Calculated properties

## Sc2WFe5B2 [P4/mbm]
DFT-r2SCAN results
nearest neighbours (Fe–B): 2.12 Å
nearest neighbours (W–Fe): 2.57 Å
nearest neighbours (Sc–B): 2.65 Å